DFT results

Within ωB97X-D3(BJ), the gas-phase ligand-exchange reaction MoOCl3 + BH3 → MoH(O)Cl2 + BH2Cl is found to have a bond length r(Mo–Cl) (reactant 1, reacting bond) of 2.24 Å, a Mayer bond index for the Mo-Cl bond that reacts in the first reactant of 1.09, a first reactant's Hirshfeld charge on molybdenum of 0.76 e, an internuclear distance of the reacting B–H bond in the second reactant of 1.20 Å, a B-H Mayer BO (reacting bond, reactant 2) of 0.98 and a Hirshfeld charge of the boron atom in the second reactant of 0.18 e.

a free-standing (100) film of 8 cation layers cut from polar orthorhombic (Pca21) ZrO2 (polar axis c, with 2 H2O taken up on each face per 26 Å² cell) was studied in r2SCAN+rVV10 (remark: not checked against measurements), where its interlayer spacing between cation layers 1 and 2 (numbered from the surface, averaged over both faces) equals 2.659 Å, its interlayer spacing between cation layers 2 and 3 (numbered from the surface, averaged over both faces) equals 2.639 Å, its interlayer spacing between cation layers 3 and 4 (numbered from the surface, averaged over both faces) equals 2.638 Å and its interlayer spacing between cation layers 4 and 5 (numbered from the surface, averaged over both faces) equals 2.638 Å.

The S-vacancy pair (S_O–V_O) in low quartz (silica) (total spin moment of 1 μB in the +1 charge state and 0 μB in the 0 charge state, with a metastable structure in the +1 charge state) was studied in HSE06 hybrid DFT (remark: one charge is never the lowest (negative U)), where its (+1/0) charge transition level above the VBM equals 1.65 eV and its (+1/0) charge transition level below the CBM equals 6.18 eV.

rocksalt-structured AlN with 16.7% of its cation sites taken by Ca and 16.7% by Si (zero stress, one Al32Ca8Si8N48 special quasirandom structure (SQS)) was studied in r2SCAN meta-GGA (remark: not checked against measurements), where its lattice constant a equals 4.268 Å.

the gas-phase dissociative ionization e⁻ + SnH2Me → SnHMe⁺ (rearranged) + H + 2 e⁻ was studied in ωB97M-V//ωB97X-D3(BJ) (remark: not checked against measurements), where its 0 K thermochemical limit for the reaction equals 9.14 eV.

An O atom (neighbours Ga at 1.81 Å (which has 4 O), Zn at 1.95 Å (4 O), In at 2.28 Å (4 O); 3.19 Å from the defect) at an O vacancy (charge 0; the missing O was bonded to 1 In and 2 Ga; nearest metals Ga at 1.4 Å, In at 1.7 Å, Ga at 2.9 Å, Zn at 3.3 Å and Ga at 3.4 Å) in amorphous In-Ga-Zn oxide (In:Ga:Zn = 1:2:1) (1 eV broadening, energy scale calibrated to ZnO's measured peak) was studied in LAK with a full core hole on r2SCAN geometries (remark: such values missed their lab check; a learned potential made the glass), where its O K-edge absorption threshold (taken at a cross-section of 0.25 Mb) equals 531.34 eV, its centroid energy of the O K-edge absorption spectrum between 528 and 548 eV equals 538.31 eV, its energy of the 1st of 2 peaks in the oxygen K-edge X-ray absorption spectrum equals 537.0 eV and its O K-edge NEXAFS peak energy (2nd peak out of 2) equals 545.6 eV.

A surface Zn atom (bonded to 3 O, and to C of the adsorbate; 0.9 Å below the adsorbate-free surface's top heavy atom) beside intact adsorbed GaEt3 on bare amorphous InGaZnO4 (coverage 0.86 per nm²) was studied in HSE06 ΔSCF on r2SCAN+rVV10 geometries (remark: its lab check passed, but had no case like this; one small patch, and a learned potential made the glass; partly dissociated, with a bond stretched by over 18%; its calibration, in a metal, may not carry over; at best metastable, as a reacted form is lower), where its Zn 2p3/2 XPS peak position on a binding-energy scale zeroed at the adsorbate-free surface's vacuum level and calibrated with one measured line equals 1027.75 eV.

YAuSn in P6_3mc, #186 (structure optimized with r2SCAN) was studied in DFT (PBEsol), where its areal ballistic conductance for transport normal to the (0001) plane equals 0.0639 ×10¹⁵ S/m², its areal ballistic conductance for transport normal to the (10-10) plane equals 0.0918 ×10¹⁵ S/m², its areal ballistic conductance for transport normal to the (11-20) plane equals 0.0952 ×10¹⁵ S/m² and its areal ballistic conductance for transport normal to the (10-11) plane equals 0.0881 ×10¹⁵ S/m².

Within DFT (PBEsol), wurtzite AlN alloyed with Gd at 8.33% of the cation sites ((0001) film, 0% epitaxial strain, one Al44Gd4N48 SQS supercell) (remark: not checked against measurements) is found to have a c-axis longitudinal speed of sound under open-circuit conditions of 9.28 km s⁻¹.

I in place of one Si atom in the top plane of the Si-terminated MnP-type RhSi(011) surface (I relaxes to an off-site position, axes chosen so that b < a < c) was studied in RPBE on rescaled rev-vdW-DF2 geometries (remark: the same calculation in rev-vdW-DF2 missed its lab check on pure metals), where its E_f(I_Si) vs. HI(g) − 0.5 H2(g) and solid Si equals 0.22 eV.

the surface reaction CH2CCH_ads → CH2C_ads + CH_ads at the Al/Rh-terminated (110) surface of RhAl was studied in harmonic transition-state theory on RPBE//rev-vdW-DF2, where its log10 of the forward rate constant in s⁻¹ at 200 °C equals -5.5, its log10 of the forward rate constant in s⁻¹ at 300 °C equals -2.3, its log10 of the forward rate constant in s⁻¹ at 400 °C equals 0.0 and its log10 of the reverse rate constant in s⁻¹ at 300 °C, per site at unit coverages equals 7.9.

the breakup of the free V(SH)4⁻ ion into separated V(SH)3 and SH⁻ fragments was studied in ωB97M-V//ωB97X-D3(BJ) (remark: not checked against measurements; unsure, as CCSD(T) disagrees), where its fragmentation energy at 0 K equals 3.32 eV.